amorphous SiO2 with 4.1 OH/nm², reaction Ru(C6H6)(chd) → Ru(C6H6)* + chd (with further changes of bonds; Ru(C6H6)(chd) = (benzene)(1,3-cyclohexadiene)ruthenium), 1.45 nm² supercell, gas pressure 10 Pa by transition-state theory on r2SCAN+rVV10 (remark: this method missed its lab check on sticking probabilities; a lower path may exist; an upper limit; one patch of a glass that a learned potential made; other bonds change too; the adsorbed product is no minimum; the products lie above the transition state; the slab has a lower form) → log10 of the net rate per site in s⁻¹, ignoring competing reactions (150 °C) -7.9, log10 of the net rate per site in s⁻¹, ignoring competing reactions (250 °C) -6.5, log10 of the net rate per site in s⁻¹, ignoring competing reactions (350 °C) -5.6, log10 of the net rate per site in s⁻¹, ignoring competing reactions (450 °C) -4.9